First-principles data

Q: What does optB88-vdW//rev-vdW-DF2 give for the reaction Ti(HF)(NH)F* → Ti(NH)F* + HF* on N/Ti-terminated TiN(100) (remark: the same calculation in rev-vdW-DF2 missed its lab check; freeing the products takes more than this barrier; a reactant or product has no intact minimum)?
A: The activation energy (E$_a$) relative to the adsorbed reactant state is 0.19 eV.

Task: estimate the rev-vdW-DF2 result for the reaction Al(N(CH3)2)(Cp)* → Al(Cp)* + N(CH3)2* on Al/Rh-terminated RhAl(110) (remark: this method missed its lab check).
Answer: activation energy (E$_a$) relative to the adsorbed reactant state 0.58 eV

Q: What does optB88-vdW//rev-vdW-DF2 give for SiCl$_2$I* dissociation to SiClI* + Cl* over Si-terminated TiSi(210) (lattice constants b < c < a) (remark: the same calculation in rev-vdW-DF2 missed its lab check)?
A: The activation energy (E$_a$) relative to the adsorbed reactant state is 0.13 eV.

Q: What does optB88-vdW//rev-vdW-DF2 give for the reaction Al(Me-amd)I2* → Al(Me-amd)I* + I* on Al-terminated θ-CuAl2(001) (Me-amd: N,N'-dimethylacetamidinate) (remark: the same calculation in rev-vdW-DF2 missed its lab check)?
A: The activation energy (E$_a$) relative to the adsorbed reactant state is 0.08 eV and the transition-state energy referenced to the vapor-phase reactant is -2.07 eV.

Task: estimate the RPBE//rev-vdW-DF2 result for the reaction CH3NHC* → CH3NC* + H* on W(110).
Answer: activation energy (E$_a$) relative to the adsorbed reactant state 1.07 eV

Task: estimate the RPBE//rev-vdW-DF2 result for NO* dissociation to N* and O* on the Rh(111) surface.
Answer: activation energy (E$_a$) relative to the adsorbed reactant state 1.67 eV

Task: estimate the RPBE//rev-vdW-DF2 result for the elementary step SiH$_2$CH$_3$* + * → CH$_3$* + SiH$_2$* on tetragonal WSi$_2$(112) with Si termination.
Answer: activation energy (E$_a$) relative to the adsorbed reactant state 1.09 eV

Task: estimate the rev-vdW-DF2 result for SiClF* → SiF* + Cl* on the Si-terminated C54-TiSi$_2$(111) surface (remark: this method missed its lab check; the saddle has no imaginary mode on a rigid slab; the surface itself rearranges).
Answer: activation energy (E$_a$) relative to the adsorbed reactant state 0.50 eV